First-principles data

vdW-DF-cx run on Ag3 Pd4 Sn2 (space group C2/m, #12) finished: density of states within about 0.2 eV of the Fermi energy = 0.297 states/eV per atom
DFT-PBEsol run on C1 Ge4 Si7 (space group P3m1, #156), +1.5% biaxial strain parallel to (0001) finished: E(ε) − E(0) = 5.169 meV per atom, average of the two in-plane principal stresses (tension taken as positive) = 2.858 GPa